Relaxed structures from a DFT study of these cases:
- an O vacancy with added 2 H near the interface of SiO2 on Si(001) (model 3)
- an O vacancy near the interface of SiO2 on Si(001) (model 3)

They can include metastable forms and reference structures, such as a clean host or a free molecule. Learned potentials proposed many of the starting structures, and made any amorphous part.

A periodic cell (H8O68Si133, charge +4), relaxed in r2SCAN:
209
Lattice="10.8886 0 0 0 10.8886 0 0.5359 0.1607 30.0152" pbc="T T T"
O 2.819 8.213 0.202
O 8.39 2.719 0.276
Si 4.35 4.163 0.644
Si 1.667 7.121 0.619
Si 3.935 9.345 0.634
Si 1.269 1.247 0.707
Si 7.252 1.623 0.726
Si 7.445 7.357 0.713
Si 9.12 9.102 0.671
Si 9.541 3.739 0.867
Si 2.804 5.44 1.934
Si 8.354 5.522 1.947
Si 5.591 8.2 1.943
Si 2.822 0.043 2.011
Si 0.067 8.244 1.98
Si 5.667 2.81 2.061
Si 8.286 10.85 2.075
Si 0.092 2.566 2.258
Si 4.233 1.408 3.324
Si 4.222 6.79 3.278
Si 1.446 9.577 3.35
Si 1.486 4.094 3.363
Si 6.995 4.186 3.374
Si 9.709 6.808 3.37
Si 6.841 9.571 3.395
Si 9.604 1.249 3.521
Si 2.867 2.748 4.727
Si 5.569 5.489 4.74
Si 2.845 8.171 4.674
Si 8.276 8.18 4.707
Si 5.532 0.055 4.767
Si 8.28 2.751 4.777
Si 0.148 5.452 4.758
Si 0.13 10.84 4.85
Si 1.495 1.386 6.091
Si 6.908 1.397 6.113
Si 4.22 4.112 6.085
Si 9.671 4.092 6.101
Si 1.511 6.824 6.078
Si 6.927 6.84 6.089
Si 4.172 9.543 6.065
Si 9.619 9.495 6.13
Si 8.291 5.455 7.443
Si 5.548 8.204 7.445
Si 11.019 2.729 7.473
Si 5.562 2.757 7.477
Si 2.857 5.469 7.465
Si 11.017 8.15 7.465
Si 2.831 10.9 7.456
Si 8.277 10.911 7.471
Si 4.183 1.39 8.792
Si 9.646 1.377 8.826
Si 1.496 4.09 8.805
Si 6.94 4.11 8.813
Si 4.212 6.84 8.819
Si 9.651 6.795 8.804
Si 1.464 9.544 8.803
Si 6.895 9.561 8.81
Si 8.272 8.168 10.124
Si 5.535 0.057 10.16
Si 2.858 2.747 10.181
Si 8.285 2.741 10.193
Si 11.015 5.431 10.161
Si 5.583 5.469 10.168
Si 2.825 8.201 10.172
Si 11.004 10.894 10.181
Si 1.498 1.371 11.518
Si 6.861 1.424 11.532
Si 4.234 4.112 11.526
Si 9.656 4.103 11.545
Si 1.483 6.792 11.497
Si 6.944 6.825 11.521
Si 9.606 9.518 11.483
Si 4.17 9.6 11.514
Si 10.939 8.104 12.807
Si 5.56 8.23 12.792
Si 8.197 10.866 12.794
Si 11.044 2.723 12.867
Si 2.888 5.478 12.863
Si 8.303 5.465 12.908
Si 2.834 10.943 12.938
Si 5.553 2.797 12.967
Si 9.54 1.36 14.066
Si 1.411 9.443 14.103
Si 1.541 4.112 14.207
Si 4.234 6.923 14.188
Si 6.849 9.551 14.223
Si 6.951 4.172 14.336
Si 9.647 6.804 14.306
Si 4.206 1.428 14.352
Si 10.853 10.769 15.331
Si 2.8 8.216 15.519
Si 8.357 2.717 15.559
Si 11.073 5.415 15.58
Si 5.756 5.804 15.58
Si 8.191 8.171 15.562
Si 3.017 2.98 15.705
Si 5.545 10.902 15.654
O 1.027 0.874 16.073
Si 10.12 3.667 16.788
Si 7.214 1.159 16.912
Si 4.19 4.666 16.875
Si 1.755 6.602 16.884
Si 3.965 9.674 16.902
Si 9.338 9.745 16.898
Si 0.815 2.013 17.223
O 2.344 2.605 17.191
Si 6.856 7.162 17.236
O 2.985 5.636 17.383
O 8.311 10.914 17.378
H 3.049 10.633 17.575
O 4.996 4.011 18.094
O 6.669 1.964 18.204
H 9.784 4.045 18.169
O 1.05 7.239 18.186
O 9.96 8.991 18.181
Si 5.343 8.598 18.415
O 11.149 1.235 18.51
O 7.564 4.417 18.676
Si 6.302 3.406 18.848
O 9.526 6.442 18.851
Si 10.581 7.68 18.944
Si 7.963 5.975 18.995
O 5.981 9.886 19.205
O 4.755 7.56 19.527
Si 10.916 1.276 20.124
O 5.878 3.208 20.364
O 10.978 8.137 20.425
O 9.332 1.245 20.5
O 7.554 6.236 20.517
O 0.717 2.64 20.6
O 4.673 0.884 20.689
Si 5.642 10.485 20.703
O 0.685 10.785 20.67
O 3.288 3.072 20.948
Si 4.729 2.422 21.208
Si 4.549 7.735 21.152
O 7.033 10.964 21.333
O 1.578 5.013 21.41
Si 10.908 9.472 21.357
Si 1.805 3.394 21.53
O 3.03 7.308 21.477
O 4.884 9.288 21.493
Si 8.59 0.31 21.621
O 9.333 9.76 21.603
O 5.541 6.794 21.995
Si 7.021 6.138 22.061
Si 2.321 6.122 22.329
O 6.947 4.619 22.627
O 5.211 2.571 22.742
O 0.794 9.22 22.732
H 7.914 6.93 22.904
O 1.565 2.806 23.008
O 8.746 1 23.062
O 3.473 5.306 23.123
O 1.339 6.764 23.432
Si 6.189 3.554 23.593
H 2.002 3.205 23.768
Si 0.719 8.164 23.942
O 10.067 7.896 24.347
O 7.213 2.631 24.431
Si 8.057 1.256 24.493
O 5.318 4.38 24.681
Si 3.906 5.151 24.662
O 7.12 10.87 24.889
O 1.501 8.763 25.211
O 2.728 4.226 25.308
O 4.027 6.591 25.375
O 9.245 1.439 25.578
O 5.502 8.819 25.675
Si 9.357 7.65 25.775
O 8.952 6.059 25.89
O 8.058 8.588 25.897
Si 6.869 9.66 25.936
H 2.899 10.75 25.932
O 0.684 2.715 26.083
Si 4.567 7.71 26.407
Si 2.225 9.545 26.421
Si 10.122 2.244 26.648
Si 1.918 3.634 26.562
H 10.28 7.998 26.854
O 9.35 3.606 27.094
O 3.312 8.503 27.063
Si 8.927 5.16 27.231
O 2.921 2.714 27.441
O 6.802 10.33 27.419
O 5.061 4.259 27.462
O 1.409 4.889 27.453
O 5.405 6.917 27.567
O 1.145 9.993 27.564
O 5.213 1.547 27.79
O 10.383 1.217 27.896
O 7.462 5.22 27.887
Si 4.392 2.907 28.053
Si 5.904 5.488 28.115
O 9.962 5.907 28.264
Si 6.051 0.354 28.486
Si 11.039 10.778 28.549
Si 0.569 5.477 28.681
O 9.91 9.739 29.135
O 1.426 6.692 29.334
H 7.642 7.283 29.311
O 5.064 10.289 29.364
O 7.152 1.053 29.455
H 2.309 2.341 29.728
O 4.302 3.171 29.666
O 5.659 5.435 29.742
O 11.211 4.318 29.793
O 0.904 0.294 29.941

A periodic cell (H8O68Si133, charge +4), relaxed in r2SCAN:
209
Lattice="10.8886 0 0 0 10.8886 0 0.5359 0.1607 30.0152" pbc="T T T"
O 2.801 8.244 0.2
O 8.334 2.752 0.298
Si 4.346 4.159 0.631
Si 1.643 7.155 0.599
Si 3.919 9.375 0.623
Si 1.256 1.295 0.671
Si 7.425 7.403 0.733
Si 9.107 9.133 0.689
Si 7.234 1.631 0.767
Si 9.463 3.816 0.842
Si 2.792 5.46 1.904
Si 2.804 0.083 1.99
Si 8.305 5.563 1.977
Si 5.57 8.24 1.95
Si 0.053 8.263 1.987
Si 5.639 2.819 2.081
Si 8.289 10.874 2.104
Si 0.07 2.637 2.196
Si 4.213 1.417 3.336
Si 1.475 4.121 3.345
Si 4.207 6.808 3.265
Si 1.439 9.605 3.339
Si 6.965 4.204 3.389
Si 9.695 6.829 3.381
Si 6.833 9.592 3.408
Si 9.619 1.302 3.502
Si 2.846 2.768 4.723
Si 5.545 5.511 4.747
Si 2.835 8.191 4.667
Si 8.265 8.197 4.718
Si 5.52 0.069 4.777
Si 8.275 2.772 4.776
Si 0.141 5.467 4.757
Si 0.125 10.873 4.839
Si 1.492 1.399 6.096
Si 6.907 1.409 6.113
Si 4.205 4.122 6.087
Si 9.669 4.103 6.105
Si 1.506 6.839 6.076
Si 6.919 6.849 6.096
Si 4.168 9.548 6.07
Si 9.618 9.518 6.125
Si 8.287 5.462 7.447
Si 11.014 2.736 7.479
Si 5.557 2.766 7.475
Si 2.847 5.479 7.469
Si 5.542 8.21 7.454
Si 11.011 8.164 7.462
Si 2.828 10.907 7.459
Si 8.273 10.921 7.474
Si 4.189 1.389 8.794
Si 9.647 1.376 8.833
Si 1.496 4.092 8.812
Si 6.942 4.108 8.816
Si 4.212 6.838 8.827
Si 9.654 6.798 8.804
Si 1.467 9.544 8.806
Si 6.899 9.561 8.815
Si 8.274 8.165 10.13
Si 2.863 2.744 10.184
Si 8.285 2.737 10.199
Si 11.014 5.431 10.165
Si 5.584 5.462 10.172
Si 2.824 8.196 10.18
Si 5.537 10.941 10.166
Si 11.006 10.888 10.186
Si 1.512 1.357 11.52
Si 6.87 1.411 11.539
Si 4.243 4.102 11.535
Si 1.489 6.78 11.508
Si 6.951 6.809 11.525
Si 9.619 9.502 11.491
Si 4.18 9.585 11.521
Si 9.664 4.091 11.55
Si 10.947 8.086 12.825
Si 5.561 8.203 12.798
Si 8.209 10.849 12.796
Si 11.06 2.71 12.867
Si 8.309 5.449 12.914
Si 2.896 5.463 12.875
Si 2.841 10.925 12.945
Si 5.562 2.782 12.975
Si 9.572 1.331 14.063
Si 1.436 9.413 14.12
Si 1.561 4.086 14.221
Si 4.243 6.897 14.211
Si 6.868 9.514 14.216
Si 6.967 4.15 14.347
Si 9.66 6.771 14.323
Si 4.22 1.405 14.356
Si 10.873 10.737 15.339
Si 8.392 2.693 15.547
Si 11.091 5.381 15.599
Si 5.759 5.767 15.602
Si 8.194 8.134 15.573
Si 2.811 8.187 15.555
Si 5.561 10.861 15.634
Si 3.034 2.95 15.725
O 1.035 0.837 16.102
Si 10.143 3.627 16.811
Si 7.247 1.111 16.858
Si 4.204 4.627 16.916
Si 1.763 6.566 16.923
Si 3.99 9.66 16.918
Si 9.361 9.7 16.899
O 2.361 2.57 17.209
Si 0.836 1.968 17.26
Si 6.852 7.137 17.254
O 2.998 5.601 17.418
O 8.34 10.88 17.361
H 3.08 10.636 17.573
O 6.678 1.919 18.131
O 5.003 3.969 18.144
H 9.805 4.027 18.186
O 1.04 7.176 18.23
O 9.976 8.951 18.188
Si 5.358 8.596 18.451
O 11.207 1.184 18.559
O 7.586 4.373 18.638
Si 6.343 3.339 18.818
O 9.506 6.431 18.936
Si 7.951 5.935 19
Si 10.583 7.655 18.988
O 6.043 9.87 19.224
O 4.728 7.63 19.602
Si 10.961 1.264 20.172
O 6.021 3.049 20.349
O 9.369 1.262 20.525
O 7.464 6.149 20.518
O 10.994 8.142 20.456
O 4.643 0.892 20.575
O 0.777 2.637 20.609
H 5.144 5.157 20.701
Si 5.653 10.531 20.678
O 0.699 10.78 20.776
O 3.356 3.127 20.856
Si 4.754 2.397 21.149
Si 4.524 7.874 21.226
O 7.026 0.153 21.33
O 1.646 5.033 21.4
Si 10.889 9.456 21.417
Si 1.884 3.414 21.497
Si 6.241 5.684 21.509
O 4.819 9.43 21.518
Si 8.595 0.323 21.622
O 3.022 7.386 21.55
O 9.303 9.755 21.584
O 5.628 7.068 22.098
Si 2.348 6.145 22.348
O 6.762 4.652 22.645
O 5.17 2.511 22.706
O 0.704 9.162 22.826
O 1.709 2.81 22.978
O 8.776 0.969 23.08
O 3.549 5.359 23.113
O 1.335 6.705 23.466
Si 6.115 3.491 23.598
H 2.061 3.262 23.752
H 7.504 7.173 23.881
Si 0.592 8.042 23.988
O 9.941 7.688 24.233
O 7.195 2.594 24.383
Si 8.082 1.246 24.504
O 5.236 4.246 24.726
Si 3.91 5.154 24.67
Si 8.536 7.312 24.905
O 7.194 10.84 24.947
O 2.657 4.307 25.274
O 1.253 8.582 25.35
O 4.109 6.581 25.384
O 9.265 1.51 25.574
O 8.686 5.877 25.672
O 5.537 8.831 25.744
H 2.733 10.613 25.746
O 8.119 8.515 25.938
Si 6.939 9.624 25.992
O 0.704 2.754 26.144
Si 4.581 7.714 26.435
Si 2.114 9.456 26.399
Si 1.97 3.65 26.572
Si 10.126 2.29 26.674
O 3.275 8.479 27.021
O 9.349 3.652 27.116
Si 8.925 5.22 27.116
O 3.055 2.714 27.325
O 5.218 4.255 27.473
O 6.895 10.295 27.475
O 1.567 4.861 27.562
O 5.399 6.928 27.616
O 1.135 9.997 27.59
O 5.309 1.543 27.773
O 10.365 1.236 27.904
O 10.102 6.085 27.863
Si 4.491 2.911 28.013
O 7.562 5.357 27.971
Si 5.978 5.521 28.154
Si 6.096 0.333 28.499
Si 0.563 5.577 28.58
Si 11.019 10.793 28.555
O 9.89 9.762 29.151
O 1.384 6.776 29.305
H 7.654 7.329 29.325
O 5.056 10.286 29.335
O 7.157 1.019 29.514
O 4.324 3.178 29.624
H 2.293 2.366 29.661
O 10.993 4.487 29.692
O 5.698 5.435 29.774
O 0.888 0.321 29.943

A periodic cell (H8O68Si133, charge +2), relaxed in r2SCAN:
209
Lattice="10.8886 0 0 0 10.8886 0 0.5359 0.1607 30.0152" pbc="T T T"
O 8.395 2.706 0.248
O 2.833 8.194 0.175
Si 1.685 7.104 0.623
Si 3.946 9.324 0.63
Si 1.289 1.235 0.712
Si 7.263 1.609 0.73
Si 4.365 4.151 0.65
Si 7.468 7.349 0.715
Si 9.144 9.094 0.679
Si 9.546 3.72 0.859
Si 2.817 5.425 1.914
Si 8.375 5.504 1.928
Si 5.605 8.188 1.925
Si 2.84 0.021 1.996
Si 5.686 2.8 2.044
Si 0.089 8.225 1.96
Si 8.296 10.84 2.054
Si 0.094 2.55 2.24
Si 4.249 1.393 3.307
Si 1.498 4.074 3.344
Si 4.24 6.774 3.264
Si 1.46 9.56 3.343
Si 7.013 4.174 3.365
Si 9.728 6.791 3.353
Si 6.854 9.559 3.377
Si 9.618 1.228 3.514
Si 5.547 0.038 4.749
Si 2.881 2.731 4.705
Si 0.165 5.432 4.739
Si 5.587 5.473 4.719
Si 2.864 8.152 4.651
Si 8.292 8.164 4.683
Si 8.296 2.732 4.755
Si 0.146 10.824 4.832
Si 4.185 9.527 6.048
Si 1.508 1.37 6.074
Si 6.92 1.386 6.094
Si 4.233 4.097 6.06
Si 9.683 4.074 6.083
Si 1.527 6.807 6.057
Si 6.941 6.829 6.069
Si 9.634 9.48 6.109
Si 2.876 5.45 7.446
Si 8.304 5.44 7.427
Si 0.143 8.132 7.445
Si 5.564 8.188 7.434
Si 2.845 10.882 7.441
Si 0.145 2.714 7.461
Si 5.574 2.743 7.457
Si 8.29 10.893 7.452
Si 4.197 1.379 8.77
Si 9.653 1.362 8.811
Si 1.51 4.08 8.789
Si 6.946 4.098 8.795
Si 4.222 6.823 8.804
Si 9.665 6.782 8.784
Si 1.474 9.526 8.786
Si 6.909 9.552 8.796
Si 8.286 8.152 10.117
Si 2.871 2.727 10.172
Si 8.291 2.733 10.186
Si 11.027 5.418 10.152
Si 5.596 5.455 10.169
Si 2.841 8.183 10.169
Si 5.544 10.932 10.153
Si 11.016 10.877 10.172
Si 1.504 1.359 11.502
Si 6.866 1.414 11.525
Si 4.239 4.096 11.521
Si 9.668 4.092 11.531
Si 1.491 6.776 11.493
Si 6.954 6.816 11.517
Si 9.616 9.505 11.476
Si 4.178 9.594 11.504
Si 10.952 8.09 12.815
Si 5.566 8.222 12.803
Si 8.205 10.856 12.794
Si 11.047 2.707 12.864
Si 2.892 5.454 12.877
Si 8.314 5.453 12.915
Si 2.839 10.927 12.939
Si 5.558 2.781 12.981
Si 9.568 1.334 14.061
Si 1.415 9.443 14.106
Si 1.544 4.068 14.209
Si 4.247 6.902 14.178
Si 6.87 9.54 14.22
Si 6.955 4.169 14.334
Si 9.653 6.801 14.307
Si 4.186 1.419 14.356
Si 10.868 10.759 15.369
Si 8.362 2.69 15.549
Si 2.799 8.19 15.514
Si 11.089 5.403 15.579
Si 5.733 5.775 15.618
Si 8.251 8.216 15.598
Si 5.563 10.903 15.649
Si 3.037 2.984 15.737
O 1.061 0.901 16.041
Si 10.114 3.659 16.773
Si 7.235 1.14 16.911
Si 4.196 4.641 16.851
Si 1.774 6.577 16.882
Si 3.986 9.65 16.875
Si 9.389 9.766 16.89
Si 0.817 2.01 17.204
O 2.334 2.605 17.219
Si 6.878 7.161 17.173
O 2.995 5.62 17.403
O 8.324 10.905 17.407
H 3.071 10.592 17.577
O 4.978 3.989 18.109
O 6.676 1.949 18.202
H 9.785 4.024 18.161
O 1.057 7.223 18.183
O 9.973 8.996 18.202
Si 5.372 8.567 18.377
O 11.152 1.217 18.491
O 7.563 4.41 18.663
Si 6.299 3.397 18.822
O 9.528 6.427 18.847
Si 7.954 5.978 18.944
Si 10.583 7.668 18.923
O 5.994 9.856 19.197
O 4.764 7.548 19.509
Si 10.92 1.248 20.095
O 5.899 3.192 20.355
O 10.982 8.101 20.423
O 9.338 1.222 20.49
O 7.541 6.235 20.479
O 0.723 2.605 20.602
O 4.685 0.863 20.68
Si 5.65 10.459 20.679
O 0.687 10.758 20.651
O 3.3 3.048 20.941
Si 4.556 7.721 21.122
Si 4.748 2.405 21.183
Si 10.911 9.443 21.332
O 7.036 10.937 21.331
O 1.586 4.986 21.398
Si 1.815 3.366 21.514
O 3.036 7.289 21.459
O 4.886 9.271 21.483
Si 8.595 0.285 21.602
O 9.339 9.737 21.596
Si 7.024 6.13 22.017
O 5.539 6.779 21.983
Si 2.329 6.103 22.305
O 6.96 4.613 22.605
O 5.222 2.559 22.726
O 0.797 9.206 22.715
H 7.918 6.919 22.864
O 8.755 0.977 23.046
O 1.58 2.791 23.002
O 3.477 5.291 23.11
O 1.343 6.745 23.41
Si 6.201 3.546 23.565
H 2.023 3.199 23.753
Si 0.726 8.146 23.92
O 10.077 7.88 24.333
O 7.228 2.625 24.405
Si 8.069 1.248 24.474
Si 3.92 5.14 24.646
O 5.332 4.37 24.659
O 7.128 10.868 24.884
O 1.512 8.741 25.191
O 2.744 4.217 25.3
O 4.046 6.582 25.354
O 9.261 1.437 25.554
O 5.513 8.813 25.671
Si 9.365 7.641 25.761
O 8.96 6.051 25.878
O 8.067 8.583 25.876
Si 6.879 9.657 25.931
H 2.909 10.725 25.91
O 0.702 2.703 26.073
Si 4.58 7.695 26.397
Si 2.23 9.524 26.405
Si 10.137 2.232 26.635
Si 1.935 3.624 26.556
H 10.284 7.995 26.84
O 3.317 8.482 27.044
O 9.365 3.597 27.07
Si 8.942 5.151 27.222
O 2.94 2.703 27.428
O 5.081 4.242 27.445
O 1.422 4.879 27.439
O 6.817 10.323 27.411
O 5.419 6.898 27.549
O 1.147 9.979 27.535
O 5.224 1.53 27.776
O 10.391 1.196 27.871
O 7.476 5.208 27.869
Si 4.41 2.893 28.049
Si 5.917 5.47 28.111
O 9.983 5.899 28.241
Si 6.061 0.34 28.489
Si 11.052 10.763 28.542
Si 0.585 5.46 28.679
O 9.93 9.726 29.129
O 1.443 6.669 29.328
H 7.675 7.276 29.308
O 5.071 10.266 29.346
O 7.159 1.043 29.448
H 2.337 2.334 29.741
O 4.324 3.163 29.653
O 5.671 5.419 29.729
O 11.212 4.287 29.765
O 0.936 0.292 29.909

A periodic cell (H8O68Si133, charge +2), relaxed in r2SCAN:
209
Lattice="10.8886 0 0 0 10.8886 0 0.5359 0.1607 30.0152" pbc="T T T"
O 2.817 8.224 0.173
O 8.344 2.737 0.271
Si 4.36 4.146 0.639
Si 1.661 7.137 0.605
Si 3.932 9.354 0.621
Si 1.276 1.282 0.678
Si 7.448 7.394 0.737
Si 9.132 9.122 0.698
Si 7.247 1.618 0.771
Si 9.471 3.796 0.837
Si 2.805 5.444 1.886
Si 5.583 8.226 1.934
Si 2.822 0.061 1.977
Si 8.325 5.545 1.96
Si 0.077 8.244 1.97
Si 5.658 2.807 2.065
Si 8.301 10.864 2.084
Si 0.073 2.621 2.181
Si 4.229 1.402 3.32
Si 1.488 4.101 3.329
Si 4.224 6.791 3.254
Si 1.454 9.588 3.334
Si 6.983 4.191 3.381
Si 9.715 6.811 3.365
Si 6.847 9.58 3.391
Si 9.634 1.28 3.496
Si 2.852 8.172 4.647
Si 2.86 2.751 4.704
Si 0.157 5.448 4.741
Si 5.562 5.495 4.728
Si 8.28 8.182 4.696
Si 5.535 0.053 4.761
Si 8.291 2.754 4.756
Si 0.141 10.856 4.824
Si 1.506 1.381 6.082
Si 6.922 1.396 6.095
Si 4.22 4.106 6.064
Si 9.682 4.084 6.09
Si 1.523 6.82 6.057
Si 6.935 6.835 6.077
Si 4.183 9.53 6.054
Si 9.634 9.501 6.105
Si 8.3 5.447 7.434
Si 0.136 8.145 7.444
Si 5.559 8.192 7.445
Si 2.843 10.888 7.447
Si 0.14 2.72 7.47
Si 5.569 2.752 7.457
Si 2.866 5.46 7.452
Si 8.286 10.903 7.458
Si 4.207 1.373 8.775
Si 9.658 1.357 8.821
Si 1.515 4.077 8.798
Si 6.951 4.091 8.801
Si 4.225 6.816 8.814
Si 9.671 6.782 8.788
Si 1.481 9.521 8.791
Si 6.917 9.547 8.804
Si 8.29 8.145 10.128
Si 2.879 2.721 10.179
Si 8.293 2.726 10.195
Si 5.599 5.445 10.177
Si 11.029 5.415 10.161
Si 2.842 8.175 10.18
Si 5.55 10.925 10.162
Si 11.022 10.868 10.181
Si 1.525 1.338 11.508
Si 6.882 1.393 11.536
Si 4.255 4.078 11.534
Si 9.683 4.072 11.539
Si 1.505 6.756 11.509
Si 6.968 6.794 11.526
Si 9.636 9.482 11.488
Si 4.195 9.572 11.513
Si 10.967 8.067 12.838
Si 5.573 8.19 12.816
Si 8.224 10.833 12.802
Si 11.069 2.689 12.868
Si 2.905 5.433 12.895
Si 8.327 5.431 12.926
Si 5.574 2.76 12.993
Si 2.855 10.903 12.951
Si 9.61 1.295 14.063
Si 1.451 9.404 14.126
Si 1.573 4.03 14.227
Si 4.265 6.867 14.207
Si 6.898 9.496 14.217
Si 6.98 4.138 14.35
Si 9.675 6.759 14.328
Si 4.21 1.386 14.365
Si 10.898 10.719 15.38
Si 8.405 2.656 15.544
Si 11.117 5.36 15.603
Si 5.747 5.732 15.646
Si 2.818 8.152 15.555
Si 8.264 8.172 15.615
Si 5.59 10.856 15.635
Si 3.063 2.945 15.762
O 1.082 0.855 16.073
Si 10.146 3.61 16.799
Si 7.279 1.082 16.866
Si 4.221 4.592 16.891
Si 1.792 6.53 16.927
Si 4.021 9.626 16.894
Si 9.423 9.711 16.893
Si 0.847 1.957 17.243
O 2.361 2.561 17.242
Si 6.885 7.127 17.197
O 3.02 5.576 17.442
O 8.365 10.862 17.398
H 3.112 10.585 17.582
O 6.699 1.891 18.142
O 5.002 3.934 18.155
H 9.818 3.995 18.182
O 1.058 7.147 18.234
O 10.002 8.946 18.211
Si 5.398 8.556 18.415
O 11.215 1.157 18.541
O 7.597 4.356 18.627
Si 6.352 3.322 18.796
O 9.518 6.407 18.937
Si 7.953 5.929 18.955
Si 10.594 7.633 18.971
O 6.064 9.833 19.218
O 4.749 7.61 19.586
Si 10.973 1.23 20.145
O 6.047 3.036 20.343
O 9.383 1.233 20.517
O 7.462 6.135 20.486
O 11.005 8.097 20.459
O 4.665 0.869 20.564
O 0.791 2.596 20.609
H 5.141 5.133 20.695
Si 5.668 10.502 20.655
O 0.708 10.747 20.758
O 3.374 3.097 20.855
Si 4.782 2.377 21.127
Si 4.542 7.854 21.198
O 7.036 0.123 21.329
O 1.66 5.001 21.391
Si 10.899 9.421 21.394
Si 1.901 3.381 21.483
Si 6.252 5.667 21.477
O 3.039 7.362 21.534
O 4.828 9.41 21.508
Si 8.606 0.293 21.604
O 9.314 9.726 21.579
O 5.638 7.046 22.084
Si 2.363 6.121 22.326
O 6.777 4.644 22.627
O 5.19 2.492 22.691
O 0.714 9.144 22.813
O 1.726 2.79 22.973
O 8.79 0.942 23.066
O 3.56 5.338 23.102
O 1.349 6.683 23.444
Si 6.134 3.479 23.573
H 2.08 3.252 23.738
H 7.523 7.165 23.872
Si 0.611 8.022 23.969
O 9.963 7.665 24.233
O 7.218 2.585 24.361
Si 8.1 1.234 24.486
O 5.255 4.228 24.708
Si 3.93 5.138 24.656
Si 8.552 7.3 24.899
O 7.207 10.834 24.942
O 2.677 4.296 25.269
O 1.279 8.561 25.329
O 4.134 6.566 25.366
O 9.288 1.5 25.55
O 8.694 5.866 25.667
O 5.558 8.817 25.734
H 2.75 10.592 25.736
O 8.139 8.511 25.925
Si 6.955 9.617 25.989
O 0.725 2.741 26.136
Si 4.603 7.695 26.423
Si 2.13 9.434 26.388
Si 1.991 3.637 26.568
Si 10.145 2.272 26.661
O 3.294 8.458 27.004
O 9.364 3.634 27.092
Si 8.943 5.204 27.11
O 3.077 2.699 27.313
O 5.239 4.237 27.459
O 6.909 10.285 27.468
O 1.585 4.849 27.554
O 5.424 6.906 27.597
O 1.142 9.975 27.567
O 5.323 1.525 27.763
O 10.125 6.066 27.844
O 10.38 1.209 27.879
Si 4.511 2.896 28.012
O 7.58 5.335 27.962
Si 5.995 5.5 28.153
Si 6.108 0.318 28.503
Si 0.58 5.558 28.582
Si 11.036 10.772 28.55
O 9.912 9.745 29.147
O 1.399 6.755 29.302
H 7.682 7.324 29.325
O 5.066 10.265 29.322
O 7.17 1.008 29.506
O 4.344 3.168 29.613
H 2.316 2.358 29.671
O 10.999 4.456 29.67
O 5.711 5.418 29.763
O 0.921 0.314 29.916
